Computed values

We ran r2SCAN+rVV10 on the band of the antisymmetric Si-H stretch of SiH3 bonded to Si (2 modes per cell) at the reacting site after the step Si2H6(g) → SiH3* + SiH3* (at the two atoms of one dimer (bare Si and bare Ge)) on otherwise H-covered Si(001)-2×1 (2.4 nm² cell) (remark: the product may have lower forms) and found that its avg. bond length (stretching bonds) is 1.486 Å and its Cartesian harmonic force constant k coupling the two atoms along their bond is 16.5 eV/Å².
We ran rev-vdW-DF2 on the band of the O-H stretch of OH bonded to Si (3 modes per cell) on silylated α-cristobalite SiO2(101) (OSiMe3 coverage 2.4 nm⁻², OH coverage 2.4 nm⁻²) (1.6 nm² cell) (remark: one of several forms of this termination) and found that its avg. bond length (stretching bonds) is 0.974 Å.